Calculated properties

ωB97M-V//r2SCAN+rVV10 gives the reaction MoO2Cl2 → MoO2Cl* + Cl* at a full inhibitor layer of butanethiol (bound by BuSH + F* → C4H9S* + HF; 4.2 per nm²), less one molecule per cell, on amorphous HfO2 with 6.7 F per nm² (1.19 nm² cell) (remark: not checked against measurements; one patch of a glass that a learned potential made; other bonds change too; the slab has a lower form) an energy change of reaction from isolated reactants to adsorbed products of -1.10 eV.